Calculated properties

## (110) Fe2PtNi surface in Pmmm, No. 47, 4.3 Å slab
PET-OMat-S (machine-learned potential) results
surface energy: 1.85 J/m²

## low quartz (SiO2), (0001) surface, 7.3 Å slab
PBE+D3 results
remark: doubtful: it includes the strain energy of another functional's geometry
surface energy: 2.35 J/m²
measured: SiO2 (quartz, P3121): mean surface energy = 0.78 J/m² (powder)